DFT results

According to DFT (PBEsol), the band of the bend of OH bonded to two Hf (mixed with the Hf-O stretch of OH bonded to two Hf; the 4th highest in wavenumber of 4 such; one mode per cell) at the reacting site after the step O-H* + HfCl4 → O-HfCl3* + HCl on amorphous HfO2 with 6.7 OH per nm² (1.2 nm² cell) (remark: not checked against measurements; one small patch, and a learned potential made the glass; the product may have lower forms; rough, from few k-points) has an infrared intensity (per cell, summed over both in-plane directions) of 1.5 km/mol.
According to r²SCAN+rVV10, the band of the P-H stretch of PH2 bonded to Ge (2 modes per cell) at the reacting site after the step PH3(g) → PH2* + H* (at two bonded surface atoms (bare Ge and bare Ge)) on otherwise H-covered Si(110) (1.3 nm² cell) (remark: not checked against measurements; the product may have lower forms) has an infrared intensity (per cell, field normal to the surface) of 0.4 km/mol.
According to rev-vdW-DF2, the band of the bend of OH bonded to two Al (the 3rd highest in wavenumber of 4 such; one mode per cell) at the reacting site after the step O-H* + HfCl4 → O-HfCl3* + HCl on a-Al2O3 surface at a coverage of 7.2 OH/nm² (1.1 nm² cell) (remark: not checked against measurements; one small patch, and a learned potential made the glass; other bonds also changed, which the equation doesn't show; the product may have lower forms) has an infrared intensity (per cell, field normal to the surface) of 31 km/mol.
At the r²SCAN+rVV10 level, the band of the antisymmetric Mo-O stretch of O bonded to Mo (one mode per cell) at the reacting site after the step O-H* + MoO2Cl2 → O-MoO2Cl* + HCl on Si0.5Ge0.5(100) decorated with OH on each dimer's Si atom and H on its Ge atom, zigzag along the row (1.2 nm² cell) (remark: not checked against measurements; one random arrangement of the alloy; the product may have lower forms) shows an infrared intensity (per cell, field normal to the surface) of 0.8 km/mol.
At the rev-vdW-DF2 level, the band of the bend of OH bonded to Ga and In (the lower in wavenumber of 2 such; one mode per cell) at the reacting site after the step O-SiH2(NHtBu)* + H2O → O-SiH2(OH)* + tBuNH2 (earlier: SiH2(NHtBu)2 binds at O-H and loses NHtBu as tBuNH2) on a-InGaZnO4 surface at a coverage of 6.9 OH/nm² (1.2 nm² cell) (remark: not checked against measurements; one small patch, and a learned potential made the glass; the product may have lower forms) shows an infrared intensity (per cell, field normal to the surface) of 4.7 km/mol.
According to DFT (PBEsol), the band of the antisymmetric Si-Cl stretch of Cl bonded to Si (3 modes per cell) at the reacting site after the step O-SiMe3* + Si2Cl6 → O-Si(SiCl3)Cl2* + SiMe3Cl (earlier: SiMe3(NMe2) binds at O-H and loses NMe2 as HNMe2; SiCl3 = trichlorosilyl) on Q³ α-cristobalite SiO2(101) surface (4.9 SiOH nm⁻²) (1.6 nm² cell) (remark: not checked against measurements; the product may have lower forms) has an infrared intensity (per cell, field normal to the surface) of 69 km/mol.
According to rev-vdW-DF2, the band of the bend of CH bonded to two C and Ru (the 5th highest in wavenumber of 6 such; one mode per cell) at the reacting site before the step C5H5* → C5H4* + H* (earlier: Cp is adsorbed alone) on bare Ru(0001) (1.0 nm² cell) (remark: not checked against measurements) has an infrared intensity (per cell, field normal to the surface) of 0.0 km/mol.
At the r²SCAN+rVV10 level, the band of the antisymmetric C-H stretch of CH3 bonded to Si (6 modes per cell) at the reacting site after the step O-H* + SiMe3(NMe2) → O-SiMe3* + HNMe2 on (0001)-oriented β-Si3N4 with 6.0 OH and 6.0 NH surface species per nm² (1.5 nm² cell) (remark: not checked against measurements; the product may have lower forms) shows an infrared intensity (per cell, field normal to the surface) of 16 km/mol.